At the ωB97M-V//ωB97X-D3(BJ) level, the gas-phase reaction MoOF4 + cyclo[NHSiH2NHSiH2] → MoO(NHSiH2NHSiH2F)F3 (second reactant: a molecular model of a silazane ring of two Si; surface modeled: silicon nitride) (remark: not checked against measurements; the new group bends back onto the metal, which a surface may not allow; a structure keeps a stray imaginary mode) shows a H(products) − H(reactants) at 298 K of -165.6 kJ/mol, a ΔG<sub>r</sub> at 1 bar and 100 °C of -105.7 kJ/mol, a ΔG<sub>r</sub> at 1 bar and 200 °C of -89.0 kJ/mol, a ΔG<sub>r</sub> at 1 bar and 300 °C of -72.4 kJ/mol and a ΔG<sub>r</sub> at 1 bar and 400 °C of -55.9 kJ/mol.
At the CCSD(T)//PBE0-D3(BJ) level, the gas-phase reaction Nb(NMe2)5 + H2O → Nb(NMe2)4(OH) + HNMe2 (remark: not checked against measurements) shows a molar enthalpy of reaction, Δ_rH_m, at 298 K of -37.3 kJ/mol.
According to PW6B95-D3(BJ)//ωB97X-D3(BJ), the gas-phase reaction WCl5 + Si(NH2)(OSiH3)3 → W(NH2)Cl4 + SiCl(OSiH3)3 (second reactant: a molecular model of an amino group on oxide; surface modeled: silicon oxynitride) (remark: not checked against measurements; strong spin-orbit coupling is left out) has a H(products) − H(reactants) at 298 K of -50.3 kJ/mol.
At the r²SCAN-D4//ωB97X-D3(BJ) level, the bimolecular gas-phase exchange In(CH3)3 + AlCl3 → In(CH3)2Cl + Al(CH3)Cl2 (remark: not checked against measurements) shows a H(products) − H(reactants) at 298 K of -28.4 kJ/mol.
According to ωB97M(2)//PBE0-D3(BJ), the gas-phase reaction BiH2(NEtMe) → BiH2(NHMe) + C2H4 (remark: not checked against measurements) has a molar enthalpy of reaction, Δ_rH_m, at 298 K of 82.8 kJ/mol.